Calculated properties

Formula & Symmetry & System & Functional & Remark & Q (V_Zr mechanism, equilibrium, Zr-rich, from the most stable site) [eV] & Q (V_N mechanism, equilibrium, Zr-rich, from the most stable site) [eV] & Q (V_Zr mechanism, equilibrium, N-rich, from the most stable site) [eV] & Q (V_N mechanism, equilibrium, N-rich, from the most stable site) [eV] \\
\hline
zirconium mononitride (ZrN) & Fm-3m, No. 225 & solute Si atoms, Δμ$_{i}$ ≤ 0 and vacancy E$_{f}$ ≥ 0 as the only bounds on the rich limits, no limits from other compounds & RPBE on r2SCAN geometries & the same calculation in r2SCAN missed its lab check & 7.13 & 3.05 & 3.26 & 7.05 \\